Mo3ReSe8 in Pmm2; GFN1-xTB (tight binding) (remark: doubtful: it relaxed to a cell whose proportions differ from the given one's by over 8%); near-Fermi-level density of states (DOS, window half-width ≈ 0.4 eV) 0.258 states/eV per atom
CaTaFe4 in F-43m, Hf substituting for Ta, 1 in 4; DFT-PBEsol; ΔE_sub -0.67 eV
Nb2AsP in Pc, (010) surface, 4.8 Å film; PET-MAD-S 1.6 (machine-learned potential); γ_surf 1.81 J m⁻²
HfO4Zr in P-4m2, #115, point defect V_O⁰ (next to 2 Hf), under +1% of biaxial strain in the (001) plane, 24-atom cell, from the pure elements; SevenNet-0 (machine-learned potential); energy of formation 6.46 eV
Al2C2TiW3 in P3m1, #156, vanadium substitutional on W (site 2 of 3), 1 in 12; DFT-PBEsol; cell length a 2.985 Å; c lattice constant 13.49 Å; ⟨dNN⟩ (dopant site, 3-fold coordination) 2.029 Å; volumetric strain based on volume per atom -0.572 %
Mo3Nb2 in C2/m, #12, (100) facet, 6.5 Å film; PET-MAD-S 1.6 (machine-learned potential); γ_surf 2.96 J m⁻²
YScInN3 in Imm2, (010) surface, 4.7 Å film; DFT-PBE; EA 2.50 eV
Cl2P2TiZr, point defect Bi_Ti in a sheet, 1 in 6; r²SCAN+D3(BJ) (remark: doubtful); EA 5.59 eV
B6Co21Mn2 in Fm-3m, #225, point defect Mn_i⁰, 29-atom cell; DFT (LDA); near-Fermi-level density of states (DOS, window half-width ≈ 0.4 eV) 1.193 states/eV per atom; spin polarisation in the vicinity of the Fermi level -12.47 %; M_tot per cell 23.79 μ_B; highest spin moment of any atom 2.091 μ_B
MoSiC2 in P3m1, Nb substituting for Mo, 11.1% Nb; DFT-PBE; near-Fermi-level density of states (DOS, window half-width ≈ 0.4 eV) 0.327 states/eV per atom
C5Si4Sn in P3m1, #156, point defect F_i⁰, 30-atom cell; WC (remark: doubtful); M_tot per cell 0.001 μ_B; highest spin moment of any atom 0.000 μ_B
MoReS4 in Pm, #6; PBE+D3(BJ); formation energy per atom -0.72 eV atom⁻¹
GeSb2Se4 in R3m, sheet, 1 layer; DFT (LDA) (remark: doubtful); EA 5.52 eV
akimotoite (magnesium metasilicate), (11-20) facet, 7.1 Å film; PBE+D3; EA 3.09 eV
rock-salt calcium monoselenide in Fm-3m, #225, (110) facet, 8.3 Å film; DFT (r2SCAN); valence band maximum below the vacuum level 4.66 eV
Ge5SiN8 in R-3m, neutral Ge vacancy (6-fold site), 28-atom cell; DFT-PBEsol (remark: doubtful: the moment doesn't fit the electron count, so bands are partly filled on this k-mesh); M_tot per cell 0.977 μ_B; highest spin moment of any atom 0.123 μ_B
Al3GaSb4 in P1, #1, point defect Sb_Al⁰ (site 3 of 3), 32-atom cell; DFT-PBE; mean radial displacement of the defect's first coordination shell (positive outward) 0.260 Å; maximum atomic displacement in the host lattice 0.283 Å
rutile germanium(IV) oxide in P42/mnm, #136, point defect V_Ge⁰, 24-atom cell, Ge-rich; PET-OMat-S (machine-learned potential); energy of formation 10.98 eV
Co4GeSi3 in R3, #146, point defect Ga_Ge, 1 in 4; DFT-PBEsol; ΔE_sub -0.09 eV
C4Si3V in P3m1, #156, (11-20) facet, 4.7 Å film; DFT-PBE; magnetic moment 0.00 Bohr magnetons per atom
Cd2Cl3P3Zr2 in C2/m, #12; PBE+D3(BJ); mean interatomic distance between cadmium and its 5 nearest neighbouring atoms 2.680 Å
GeN4Si2 in P21/m, #11, point defect O_N (site 4 of 4), 1 in 16; DFT (r2SCAN); M_tot per cell 1 μ_B; highest spin moment of any atom 0.364 μ_B
Mg3O4Zn in R-3m, #166, point defect V_O⁰ (next to 3 Mg and 3 Zn), 32-atom cell, from the pure elements; MACE-MPA-0 (machine-learned potential); energy of formation 5.64 eV
NbSi4TiW2 in Pmm2, #25, point defect Ti_W⁰ (next to 4 Nb, 6 Si and 2 W), 32-atom cell; optB88-vdW; near-Fermi-level density of states (DOS, window half-width ≈ 0.4 eV) 0.467 states/eV per atom
AlSb (aluminium antimonide), (110) facet, 8.8 Å film; MS2; valence band maximum below the vacuum level 5.16 eV [expt.: ionisation energy 5.22 eV (single crystal, (110) face, 2e+17 carriers per cm³, 300 K, p-type, photoemission threshold)]
AlInN5Sc3 in Cm, #8; DFT-PBEsol; CBM effective mass 0.49 m_e
Mg2CdZn3O6 in Pm; DFT-PBE (remark: doubtful); direction-averaged hole mass mh (harmonic mean) 0.943 m_e
AlInNSb in P3m1, #156, point defect V_In⁰, 36-atom cell; DFT-PBEsol; near-Fermi-level density of states (DOS, window half-width ≈ 0.4 eV) 0.200 states/eV per atom
CoRuSi2 in P4/mmm, #123, (110) facet, 4.1 Å film; DFT-PBE; near-Fermi-level density of states (DOS, window half-width ≈ 0.2 eV) 0.757 states/eV per atom
MoS4Ta in P-6m2, #187, point defect Ta_Mo⁰, 24-atom cell; PBE+D3(BJ); near-Fermi-level density of states (DOS, window half-width ≈ 0.4 eV) 0.447 states/eV per atom
NbFeSb (niobium iron antimonide) in F-43m, #216, (110) facet, 8.4 Å film; r²SCAN+rVV10 (remark: doubtful); γ_surf 2.36 J m⁻²
HfSSe5Sn2 in Cm, #8, sheet, 2 layers; PBE+D3(BJ); cleavage energy Ecl 0.36 J m⁻²